Computed values

compound  space group  case  functional  remark  result
4H-silicon carbide  P6$_{3}$mc  point defect $\mathrm{Be_{C}}$, 4H polytype, charge +3, spin 1/2, on the quasi-cubic site of C, about C1 symmetry, nucleus: C with 1 Be at 1.83 Å and 4 Si at 1.89 to 1.95 Å, 4.94 Å from the atom with the most spin  r2SCAN on HSE06 geometries  in a test radical the isotropic part was over 25% off the all-electron value  isotropic HFCC for ¹³C 41.4 MHz; dipolar ¹³C hyperfine coupling constant T (A∥ = a$_{iso}$ + 2T) 6.75 MHz
cubic diamond (carbon)  -  $\mathrm{Mg_{C}}$-$\mathrm{Sn_{C}}$, charge +1, spin 1/2, about Cs symmetry, nucleus: C with 4 C at 1.53 to 1.54 Å, 2.37 Å from the atom with the most spin, mean of 2 alike  DD-PBE0 on HSE06 geometries  -  isotropic HFCC for ¹³C 8.06 MHz; dipolar ¹³C hyperfine coupling constant T (A∥ = a$_{iso}$ + 2T) 2.26 MHz; spin-up minus spin-down electron count in the atom's Voronoi cell 0.015 electrons